First-principles data

We ran ωB97X-D3(BJ) on the insertion reaction AlCl₃ + SiH₂ → Al(SiH₂Cl)Cl₂ in the gas phase and found that its Al–Cl bond distance (reacting bond, first reactant) is 2.07 Å, its Mayer bond order (MBO) of the reactive Al–Cl bond in the first reactant is 1.27 and its q_Hirshfeld(Al) in the first reactant is 0.54 e.
When the reactant complex of the gas-phase ligand exchange TiCpCl3 + Al(CH3)3 → Ti(CH3)CpCl2 + Al(CH3)2Cl (singlet) is calculated with ωB97X-D3(BJ), the Al-Cl bond distance (bond that forms during the reaction) is 2.57 Å and the Mayer bond order for the aluminum–chlorine bond established in the course of the reaction is 0.30.
When an intermediate of the gas-phase ligand exchange TiCl4 + Al(C2H5)3 → Ti(C2H5)Cl3 + Al(C2H5)2Cl (singlet, with both the old and the new bonds) is calculated with ωB97X-D3(BJ), the Al-Cl bond distance (bond that forms during the reaction) is 2.20 Å and the Mayer bond order for the aluminum–chlorine bond established in the course of the reaction is 0.79.
We ran ωB97X-D3(BJ) on the product complex of the gas-phase ligand exchange RuCl2(CO)3 + AlH3 → RuHCl(CO)3 + AlH2Cl (singlet) and found that its Al-Cl bond distance (bond that forms during the reaction) is 2.11 Å and its Mayer bond order for the aluminum–chlorine bond established in the course of the reaction is 1.14.
When the post-reactive complex for AlCl₃ + AlI₃ → AlCl₂I + AlClI₂ (ligand exchange, gas phase) (singlet) is calculated with ωB97X-D3(BJ), the d(Al–Cl) for the bond broken by the reaction is 2.26 Å, the Mayer bond order of the Al–Cl bond broken in the reaction is 0.71, the d(Al–I) for the bond broken by the reaction is 4.59 Å, the Mayer bond order of the Al–I bond broken in the reaction is 0.00, the Al-I bond distance (bond that forms during the reaction) is 2.43 Å and the Mayer bond order for the aluminum–iodine bond established in the course of the reaction is 1.28.
We ran ωB97X-D3(BJ) on the reactant-side complex (gas-phase ligand exchange, MoOCl₄ + AlH(CH₃)₂ → MoH(O)Cl₃ + Al(CH₃)₂Cl) (singlet) and found that its Al-Cl bond distance (bond that forms during the reaction) is 2.32 Å and its Mayer bond order for the aluminum–chlorine bond established in the course of the reaction is 0.49.
We ran ωB97X-D3(BJ) on a ligand-exchange intermediate for MoOCl₄(g) + AlI₃(g) → MoOCl₃I(g) + AlClI₂(g) (singlet, with both the old and the new bonds) and found that its Al-Cl bond distance (bond that forms during the reaction) is 2.27 Å and its Mayer bond order for the aluminum–chlorine bond established in the course of the reaction is 0.66.
When the transition structure for formation of MoOCl₃I and AlClI₂ via gas-phase ligand exchange of MoOCl₄ with AlI₃ (singlet path) is calculated with ωB97X-D3(BJ), the incipient Al–Cl bond distance is 2.13 Å and the Mayer bond order of the forming Al-Cl bond is 1.06.